{"compound": "NiRh", "space_group": "C2", "method": "r2SCAN", "magnetic moment [μB/atom]": 0.81}
{"compound": "Cu2FeI4", "space_group": "I-42m", "method": "r²SCAN+U+rVV10", "magnetic moment [μB/atom]": 0.00}
{"compound": "Ag1 Cl4 Cu1", "space_group": "No. 15", "method": "r²SCAN+U+rVV10", "magnetic moment [μB/atom]": 0.00}
{"compound": "B3 Cr1 W3", "space_group": "No. 63", "method": "r2SCAN", "magnetic moment [μB/atom]": 0.00}